{"formula": "surface reaction NBN_ads → BN_ads + N_ads on single-crystal Ru(10-15)", "xc": "rev-vdW-DF2", "remark": "the barrier may be too low, as DFT didn't follow the whole path", "stretched N-B bond length in the TS geometry (bond breaking) [Å]": 2.32, "magnitude of the TS imaginary frequency with the slab atoms held fixed [cm-1]": 187, "q_ads(TS), net Bader charge [e]": -1.35, "zero-point energy contribution to the forward activation barrier [eV]": -0.04}
{"formula": "O vacancy with added 2 H near the interface of orthorhombic Hf0.5Zr0.5O2(100) on amorphous SiO2", "case": "0.3 Å into the orthorhombic Hf0.5Zr0.5O2 from interface 1", "xc": "HISS", "remark": "one site in one model; shallow levels aren't counted; the passivant doesn't stay bonded at the defect", "favored charge state at EF = EV of orthorhombic Hf0.5Zr0.5O2 [e]": 4, "stable charge q for EF at the CBM of orthorhombic Hf0.5Zr0.5O2 [e]": -2}